Calculated properties

niobium metal (Nb) (#229), Hf substituting for Nb at the (112) coherent twin boundary, after a lateral shift from the ideal structure by r²SCAN -> Bader charge of Hf (on the site nearest the fault plane) 0.73 e, distance from Hf to its nearest atom (on the site nearest the fault plane) 2.857 Å, Bader charge of Hf (far from the fault) 0.74 e, distance from Hf to its nearest atom (far from the fault) 2.919 Å, relaxation volume (far from the fault) 3.7 Å³
titanium mononitride (TiN) (#225), Pd impurity, chemical potentials bounded by the elemental phases or spontaneous vacancy formation, competing compounds not considered by RPBE on r2SCAN geometries (remark: the same calculation in r2SCAN missed its lab check) -> equilibrium activation energy of diffusion by N vacancies, from its most stable site (Ti-rich) 3.13 eV, equilibrium activation energy of diffusion by N vacancies, from its most stable site (N-rich) 7.54 eV
gaseous GaMe2Cl⁻, doublet, anion of: chlorodimethylgallium by ωB97X-D3(BJ) -> Ga-C distance (center to ligand) 2.025 Å, Ga-Cl distance 2.327 Å, C-Ga-C angle 114 degrees, C-Ga-Cl angle 104 degrees
the gas-phase protolysis WF6 + H2O2 → W(OOH)F5 + HF by ωB97X-D3(BJ) -> activation entropy at 298 K and 1 bar (from separated reactants, singlet path) -156.0 J/(mol K), zero-point contribution to the activation enthalpy (from separated reactants, singlet path) 1.2 kJ/mol
amorphous HfO2 with 6.7 OH per nm², inhibitor layer of 1,2-ethanedithiol (bound by ethanedithiol + OH* → C2H5S2* + H2O), 1.19 nm² cell, 0.8 molecules per nm² by r2SCAN+rVV10 (remark: one patch of a glass that a learned potential made) -> highest occupied level of the slab (relative to vacuum) -5.45 eV, lowest unoccupied level of the slab (relative to vacuum) -1.28 eV
cyclo-C(CH<sub>2</sub>CH<sub>3</sub>)(O)CHCHCHCHCH adsorbed on Mo(110) by rev-vdW-DF2 -> net Bader charge on the adsorbate -1.62 e, work function change on adsorption (one adsorbate per 1.12 nm²) -0.80 eV, highest harmonic wavenumber of the adsorbate 3051 cm-1
ReTi (#221) by GGA-PBEsol (remark: not checked against measurements) -> ballistic conductance per area (across the (001) plane) 1.24 ×10¹⁵ S/m², ballistic conductance per area (across the (110) plane) 1.20 ×10¹⁵ S/m², ballistic conductance per area (across the (111) plane) 1.21 ×10¹⁵ S/m², ballistic conductance per area (mean over all planes) 1.21 ×10¹⁵ S/m²
amorphous-phase InGaZnO<sub>4</sub>, O atom (neighbours Ga at 1.86 Å (which has 4 O), Zn at 1.95 Å (4 O), In at 2.13 Å (6 O); 1.99 Å from the defect) at an O vacancy (charge +2; the missing O was bonded to 2 Ga and 1 Zn; nearest metals Ga at 2.1 Å, Zn at 2.2 Å, Ga at 2.6 Å, Zn at 3.0 Å and In at 3.2 Å) by r2SCAN with half a core hole (remark: such values missed their lab check; a learned potential made the glass) -> shift of the onset of the O K-edge absorption (relative to the same atom without the defect) 0.38 eV, shift of the centroid of the O K-edge absorption (relative to the same atom without the defect) 0.05 eV
Ir in place of one Ni atom 4.2 Å below the Al/Ni-terminated NiAl(110) surface by BEEF-vdW on rescaled rev-vdW-DF2 geometries (remark: the same calculation in rev-vdW-DF2 missed its lab check on pure metals) -> substitution energy (Ir taken from solid Ir, Ni returned to ferromagnetic solid Ni) -0.41 eV
self-trapped holes (a peroxide at charge +2) in amorphous In-Ga oxide (In:Ga = 2:1), on atoms within a few Å of an O site at the top of the valence band, originally bonded to Ga at 1.86 Å, Ga at 1.87 Å, In at 2.15 Å by DD-PBE0 (remark: a learned potential made the glass; not checked against measurements, and a related check on crystals missed; a single hole may be bound too weakly; one site in one model; includes a lasting rearrangement of the glass) -> effective correlation energy U -0.87 eV
surface reaction MoO<sub>2</sub>(NH)Cl(ads) → MoO<sub>2</sub>Cl(ads) + NH(ads) on Mo/N-terminated β-Mo<sub>2</sub>N(001) by optB88-vdW//rev-vdW-DF2 (remark: this method puts whole depositions too far uphill; the program warned about an electronic state) -> reaction energy (each species adsorbed separately) 0.08 eV
two-atom system of uncharged P and Ba in free space, lowest-lying state found, measured from the free-atom dissociation limit by scalar-relativistic CCSD(T) (remark: not checked against measurements) -> interaction energy (1 Å apart) 164.2 eV, interaction energy (1.1 Å apart) 114.0 eV, interaction energy (1.2 Å apart) 78.51 eV, interaction energy (1.3 Å apart) 53.19 eV, interaction energy (1.4 Å apart) 35.44 eV, interaction energy (1.5 Å apart) 23.42 eV
an isolated pair of neutral N and Ne atoms, lowest electronic state found, relative to the separate atoms by scalar-relativistic PBE0 (remark: not checked against measurements) -> interaction energy (1.3 Å apart) 5.733 eV, interaction energy (1.4 Å apart) 4.683 eV, interaction energy (1.5 Å apart) 3.970 eV, interaction energy (1.6 Å apart) 2.727 eV, interaction energy (1.8 Å apart) 1.270 eV, interaction energy (2 Å apart) 0.580 eV
Si<sub>0.5</sub>Ge<sub>0.5</sub>(100)-(2×1) with H-capped dimers (one H per dimer atom) and adsorbed CF<sub>2</sub>, non-dissociative adsorption, θ = 0.82 nm⁻² by r2SCAN+rVV10 (remark: one random arrangement of the alloy; at best metastable, as a reacted form is lower in r2SCAN+rVV10) -> net Bader charge on the adsorbate -0.03 e, vacuum level shift on adsorption -0.15 eV
electron-attachment-induced cleavage of vapor-phase CdI<sub>2</sub> into neutral CdI and the atomic iodine anion by CCSD(T)//ωB97X-D3(BJ) (remark: not checked against measurements) -> thermochemical threshold energy at 0 K -0.11 eV
H_i near the a-Hf<sub>0.5</sub>Zr<sub>0.5</sub>O<sub>2</sub>/a-SiO<sub>2</sub> interface, depth of 4.5 Å in amorphous Hf<sub>0.5</sub>Zr<sub>0.5</sub>O<sub>2</sub> from interface 1, 1 O neighbor(s) in charge state +2, 1 Hf and 1 Zr neighbor(s) in charge state -2, E<sub>F</sub> = E<sub>VBM</sub> of a-Hf<sub>0.5</sub>Zr<sub>0.5</sub>O<sub>2</sub>, referenced to molecular H<sub>2</sub> by HISS (remark: one site in one model; not checked against measurements) -> formation energy (charge +2) -4.87 eV, formation energy (charge +1) -4.25 eV, formation energy (charge -2) 10.67 eV